Calculated properties

| crystal | system | functional | remark | initial-state In 1s core-level shift (CLS) from the mean In binding energy in the defect-free film [eV] | initial-state In 1s core-level binding energy shift relative to the same atom in the defect-free structure [eV] |
|---|---|---|---|---|---|
| a-In–Ga–Zn–O with cation ratio In:Ga:Zn = 1:1:2 | In atom (with a share of the trapped electrons; neighbours O at 2.09, 2.12 and 2.28 Å; nearest metal Zn at 2.53 Å; 2.9 Å from the defect) at interstitial H (charge -1; as a hydroxyl; nearest metals Zn at 2.6 Å, Zn at 2.6 Å, Ga at 2.6 Å, Ga at 2.6 Å and In at 2.9 Å) | DFT-r2SCAN | not checked against measurements; a learned potential made the glass; metals trap two of the electrons, and in HSE06 such forms are almost never as stable as charge +1; includes a lasting rearrangement of the glass; without the cell's charged background, about 0.2 eV higher per unit of positive charge; with the core hole its sign may differ | 0.26 | -0.20 |
| a-In–Ga–Zn–O with cation ratio In:Ga:Zn = 3:1:2 | In atom (neighbours O at 2.05, 2.15, 2.21 and 2.50 Å; H at 1.78 Å; nearest metal Zn at 3.31 Å; 1.78 Å from the defect) at an O vacancy holding one H (charge +1; as H on metal; the missing O was bonded to 2 In and 1 Ga; nearest metals In at 2.0 Å, In at 2.4 Å, Ga at 2.4 Å, Ga at 3.2 Å and Zn at 3.5 Å) | DFT-r2SCAN | not checked against measurements; a learned potential made the glass; without the cell's charged background, about 0.2 eV higher per unit of positive charge; with the core hole its sign may differ | 0.30 | 0.16 |
| InGaZnO₄ in the amorphous state | In atom (bonded to 5 O; 2.87 Å from the defect) at an O vacancy (charge 0; the missing O was bonded to 1 In, 1 Ga and 1 Zn; nearest metals Zn at 1.7 Å, Ga at 1.7 Å, In at 2.5 Å, Ga at 2.6 Å and In at 2.9 Å) | DFT-r2SCAN | not checked against measurements; a learned potential made the glass; includes a lasting rearrangement of the glass; with the core hole its sign may differ | 0.53 | -0.19 |
| a-In–Ga–Zn–O with cation ratio In:Ga:Zn = 1:3:2 | In atom (bonded to 4 O; to 5 O without the defect; 3.36 Å from the defect) at an O vacancy (charge +2; the missing O was bonded to 1 In, 1 Ga and 1 Zn; nearest metals In at 2.4 Å, Zn at 2.4 Å, Ga at 3.2 Å, Ga at 3.3 Å and In at 3.4 Å) | DFT-r2SCAN | not checked against measurements; a learned potential made the glass; includes a lasting rearrangement of the glass; without the cell's charged background, about 0.2 eV higher per unit of positive charge; with the core hole its sign may differ | 0.41 | 0.12 |
| indium gallium oxide (amorphous, 2 In per 1 Ga) | In atom (bonded to 5 O; to 6 O without the defect; 3.17 Å from the defect) at interstitial H (charge -1; as a hydroxyl; nearest metals In at 2.5 Å, Ga at 2.5 Å, In at 2.6 Å, In at 2.6 Å and In at 2.9 Å) | DFT-r2SCAN | not checked against measurements; a learned potential made the glass; it may ionize in a larger cell; metals trap two of the electrons, and in HSE06 such forms are almost never as stable as charge +1; includes a lasting rearrangement of the glass; without the cell's charged background, about 0.2 eV higher per unit of positive charge; with the core hole its sign may differ | -0.03 | -0.08 |
| amorphous In-Ga-Zn oxide (In:Ga:Zn = 4:2:3) | In atom (with a share of the trapped electrons; neighbours O at 2.13, 2.14, 2.14 and 2.32 Å; nearest metal Ga at 2.61 Å; 4.18 Å from the defect) at interstitial H (charge -1; as a hydroxyl; nearest metals Zn at 2.3 Å, Ga at 2.3 Å, Zn at 2.6 Å, Zn at 2.7 Å and In at 2.7 Å) | DFT-r2SCAN | not checked against measurements; a learned potential made the glass; metals trap two of the electrons, and in HSE06 such forms are almost never as stable as charge +1; without the cell's charged background, about 0.2 eV higher per unit of positive charge; with the core hole its sign may differ | -0.08 | 0.17 |
| indium zinc oxide (amorphous, 1 In per 1 Zn) | In atom (bonded to 6 O; 2.66 Å from the defect) at interstitial H (charge -1; as a hydroxyl; nearest metals Zn at 2.0 Å, In at 2.4 Å, In at 2.7 Å, In at 2.7 Å and In at 3.0 Å) | DFT-r2SCAN | not checked against measurements; a learned potential made the glass; metals trap two of the electrons, and in HSE06 such forms are almost never as stable as charge +1; without the cell's charged background, about 0.2 eV higher per unit of positive charge; with the core hole its sign may differ | -0.14 | 0.12 |
| amorphous In2O3 | In atom (bonded to 5 O; 2.60 Å from the defect) at interstitial H (charge -1; as a hydroxyl; nearest metals In at 2.6 Å, In at 2.7 Å, In at 3.0 Å, In at 3.2 Å and In at 3.2 Å) | DFT-r2SCAN | not checked against measurements; a learned potential made the glass; it may ionize in a larger cell; metals trap two of the electrons, and in HSE06 such forms are almost never as stable as charge +1; includes a lasting rearrangement of the glass; without the cell's charged background, about 0.2 eV higher per unit of positive charge; with the core hole its sign may differ | 0.28 | 0.55 |
| a-In–Ga–Zn–O with cation ratio In:Ga:Zn = 2:1:1 | In atom (bonded to 5 O; 3.49 Å from the defect) at interstitial H (charge +1; as a hydroxyl; nearest metals In at 2.7 Å, In at 2.7 Å, In at 2.8 Å, In at 3.2 Å and Ga at 3.4 Å) | DFT-r2SCAN | not checked against measurements; a learned potential made the glass; without the cell's charged background, about 0.2 eV higher per unit of positive charge; with the core hole its sign may differ | -0.13 | 0.01 |
| a-In–Ga–Zn–O with cation ratio In:Ga:Zn = 5:1:3 | In atom (neighbours O at 2.03, 2.03, 2.09, 2.34 and 2.40 Å; nearest metal Ga at 3.03 Å; 3.08 Å from the defect) at interstitial H (charge +1; as a hydroxyl; nearest metals Zn at 2.4 Å, In at 2.7 Å, In at 2.9 Å, In at 2.9 Å and In at 2.9 Å) | DFT-r2SCAN | not checked against measurements; a learned potential made the glass; includes a lasting rearrangement of the glass; without the cell's charged background, about 0.2 eV higher per unit of positive charge; with the core hole its sign may differ | 0.22 | 0.34 |
| a-In–Ga–Zn–O with cation ratio In:Ga:Zn = 2:2:1 | In atom (neighbours O at 2.12, 2.13, 2.18, 2.20 and 2.34 Å; H at 1.86 Å; nearest metal In at 3.04 Å; 1.86 Å from the defect) at interstitial H (charge -1; as H on metal; nearest metals In at 1.9 Å, In at 2.0 Å, Ga at 2.6 Å, Ga at 3.1 Å and In at 3.1 Å) | DFT-r2SCAN | not checked against measurements; a learned potential made the glass; usually not the lowest form at this charge; without the cell's charged background, about 0.2 eV higher per unit of positive charge; with the core hole its sign may differ | -0.09 | -0.04 |
| indium zinc oxide (amorphous, 5 In per 1 Zn) | In atom (bonded to 5 O; to 6 O without the defect; 2.61 Å from the defect) at an O vacancy (charge 0; the missing O was bonded to 3 In and 1 Zn; nearest metals In at 1.8 Å, Zn at 2.4 Å, In at 2.6 Å, In at 2.7 Å and In at 3.0 Å) | DFT-r2SCAN | not checked against measurements; a learned potential made the glass; it may ionize in a larger cell; with the core hole its sign may differ | 0.15 | 0.13 |
| amorphous In-Zn oxide (In:Zn = 2:1) | In atom (bonded to 6 O; 3.96 Å from the defect) at interstitial H (charge +1; as a hydroxyl; nearest metals In at 2.6 Å, Zn at 2.6 Å, In at 2.7 Å, In at 3.1 Å and In at 3.2 Å) | DFT-r2SCAN | not checked against measurements; a learned potential made the glass; includes a lasting rearrangement of the glass; without the cell's charged background, about 0.2 eV higher per unit of positive charge; with the core hole its sign may differ | 0.16 | 0.19 |
| a-In–Ga–Zn–O with cation ratio In:Ga:Zn = 5:1:6 | In atom (bonded to 5 O; 3.78 Å from the defect) at interstitial H (charge +1; as a hydroxyl; nearest metals Zn at 2.3 Å, Zn at 2.5 Å, In at 2.5 Å, In at 2.7 Å and In at 2.9 Å) | DFT-r2SCAN | not checked against measurements; a learned potential made the glass; without the cell's charged background, about 0.2 eV higher per unit of positive charge; with the core hole its sign may differ | 0.42 | 0.05 |
| a-In–Ga–Zn–O with cation ratio In:Ga:Zn = 4:1:1 | In atom (bonded to 5 O; to 4 O without the defect; 3.70 Å from the defect) at an O vacancy holding two H (charge 0; as two H on metals; the missing O was bonded to 4 In; nearest metals In at 2.2 Å, In at 2.2 Å, In at 2.2 Å, In at 2.3 Å and In at 3.7 Å) | DFT-r2SCAN | not checked against measurements; a learned potential made the glass; includes a lasting rearrangement of the glass; with the core hole its sign may differ | 0.10 | -0.59 |
| indium gallium oxide (amorphous, 1 In per 2 Ga) | In atom (bonded to 6 O; 3.64 Å from the defect) at interstitial H (charge -1; as H on metal; nearest metals In at 1.8 Å, In at 2.0 Å, Ga at 2.8 Å, In at 3.0 Å and In at 3.6 Å) | DFT-r2SCAN | not checked against measurements; a learned potential made the glass; usually not the lowest form at this charge; includes a lasting rearrangement of the glass; without the cell's charged background, about 0.2 eV higher per unit of positive charge; with the core hole its sign may differ | 0.20 | -0.16 |
| amorphous In-Ga oxide (In:Ga = 3:1) | In atom (with a share of the trapped electrons; neighbours O at 2.20, 2.24 and 2.30 Å; nearest metal In at 2.89 Å; 1.87 Å from the defect) at an O vacancy (charge 0; the missing O was bonded to 4 In; nearest metals In at 1.9 Å, In at 2.1 Å, In at 2.3 Å, In at 3.0 Å and Ga at 3.2 Å) | DFT-r2SCAN | not checked against measurements; a learned potential made the glass; it may ionize in a larger cell; with the core hole its sign may differ | 0.29 | 0.15 |
| a-In–Ga–Zn–O with cation ratio In:Ga:Zn = 2:1:2 | In atom (bonded to 4 O; to 5 O without the defect; 2.50 Å from the defect) at an O vacancy holding one H (charge +1; as H on metal; the missing O was bonded to 3 In and 1 Ga; nearest metals Ga at 1.8 Å, In at 2.4 Å, In at 2.5 Å, In at 2.5 Å and Ga at 3.6 Å) | DFT-r2SCAN | not checked against measurements; a learned potential made the glass; without the cell's charged background, about 0.2 eV higher per unit of positive charge; with the core hole its sign may differ | 0.42 | 0.35 |